Within DFT (PBEsol), lithium orthothiophosphate (#217) (remark: without LO-TO splitting) is found to have a highest-frequency Γ mode without LO–TO splitting of 534 1/cm.